First-principles data

* bixbyite In$_{2}$O$_{3}$ (space group Ia$\bar{3}$, cubic), indium vacancy (VIn), charge 0, spin 1/2, on the In site with 6 O at a mean 2.19 Å, about C2 symmetry, nucleus: In with 6 O at 2.11 to 2.22 Å, 4.83 Å from the atom with the most spin, mean of 2 alike: PBEsol on HSE06 geometries (remark: the isotropic part lacks core polarization) isotropic part of the ¹¹⁵In hyperfine interaction -1.48 MHz, anisotropic ¹¹⁵In hyperfine interaction constant b (A∥ = a + 2b) 0.99 MHz
* GaInO$_{4}$Zn (space group P2/m, monoclinic), selenium-for-oxygen substitution (SeO), Ga and Zn ordered in rows, charge +3, spin 1/2, on the O site with 1 Ga and 3 In at a mean 2.15 Å, about C1 symmetry, nucleus: In with 5 O at 2.08 to 2.25 Å and 1 Se at 2.89 Å, 2.89 Å from the atom with the most spin: DD-PBE0 on HSE06 geometries (remark: this charge is never the stable one; the isotropic part lacks core polarization) isotropic part of the ¹¹⁵In hyperfine interaction 24.4 MHz, anisotropic ¹¹⁵In hyperfine interaction constant b (A∥ = a + 2b) 2.79 MHz